{"compound": "alpha-Al2O3", "system": "Mg_Al defect, q = +1, S = 1, approximate C1 symmetry", "method": "PBEsol on HSE06 geometries", "total spin-up minus spin-down population of the Al atoms [electrons]": -0.01, "total spin-up minus spin-down population of the Mg atoms [electrons]": 0.01, "total spin-up minus spin-down population of the O atoms [electrons]": 2.01}